F/a-Al₂O₃ at 7.2 F atoms nm⁻², C atom (bonded to 3 H and C; one of 2 alike) of intact adsorbed AlMe2(OiPr), θ = 0.90 nm⁻²
functional: HSE06 ΔSCF on r²SCAN+rVV10 geometries
remark: its lab check passed, but had no case like this; one small patch, and a learned potential made the glass; the surface is metastable, as it has a lower form; a bond of the surface opens
core-level C 1s binding energy (from the vacuum level of the adsorbate-free surface, calibrated to one measured line): 290.66 eV

Mo(110)-(2×1) with 0.5 ML of O in threefold hollow sites, C atom (in C8H21N2Si; bonded to 2 H, N and C; one of 4 alike) of reacted SiH2(NEt2)2 (split into C8H21N2Si (on O) and H (on Mo)), θ = 0.55 nm⁻²
functional: PBEsol ΔSCF on r²SCAN+rVV10 geometries
remark: its lab check passed, but had no case like this; other products may be lower
core-level C 1s binding energy (from the Fermi level, calibrated to one measured line): 285.56 eV